DFT results

| compound | space group | case | method | remark | barrier to splitting adsorbed H2O by a learned potential, which relaxed the structures [eV] | transition-state energy for splitting H2O by a learned potential, which relaxed the structures [eV] | energy of H2O's fragments side by side by a learned potential, which relaxed the structures [eV] |
|---|---|---|---|---|---|---|---|
| fluorite-type PtAl2 | Fm-3m | (111) surface | PET-MAD, on structures that it relaxed and DFT didn't | on (111), O next to Al, H to Pt | 0.35 | -0.40 | -1.15 |